Simulation summary

hexagonal ZrC (zirconium carbide) (space group P6₃/mmc), B replacing C, on 1 of 16 sublattice sites; SevenNet-l3i5 (machine-learned potential); ΔE_sub: 1.53 eV